{"formula": "monoclinic AsO4Ta", "sg": "Cm, monoclinic", "xc": "PBEsol", "atomic volume [Å³/atom]": 13.9}
{"formula": "rhombohedral CdLi2Sb2Zn", "sg": "R3m, rhombohedral", "xc": "r2SCAN", "electron effective mass m* [m_e]": 0.08}
{"formula": "hexagonal Cu2Sc", "sg": "P6/mmm, hexagonal", "xc": "OFR2", "formation energy from the elements [eV per atom]": -0.20}
{"formula": "tetragonal Hf2RuZn", "sg": "P4/mmm, tetragonal", "xc": "r2SCAN+rVV10", "atomic volume [Å³/atom]": 17.1}
{"formula": "cubic AlMg2NbO6", "sg": "Fm-3m, cubic", "xc": "LDA", "remark": "doubtful: it includes the strain energy of another functional's geometry", "formation energy from the elements [eV per atom]": -2.76}
{"formula": "monoclinic Bi3Rb3SSe3Te2", "sg": "Cm, monoclinic", "case": "fixed K3Bi3Te2SSe3 cell", "xc": "PET-OMat-S (machine-learned potential)", "remark": "without LO-TO splitting", "highest optical phonon frequency at Γ [cm⁻¹]": 193}
{"formula": "orthorhombic Al4As3Ga2Sb3", "sg": "Pmm2, orthorhombic", "xc": "HSE06", "calculated E_g^dir [eV]": 1.433}
{"formula": "monoclinic N3NbVZr", "sg": "Cm, monoclinic", "case": "fixed TaNbVN3 cell", "xc": "PBEsol", "intrinsic resistivity at 300 K [micro-ohm cm]": 28.3}